Computed values

crystal, space group, theory, heat of formation [eV atom⁻¹]
cadmium copper oxide (CdCu2O3), Pmmn, DFT (r2SCAN), -0.9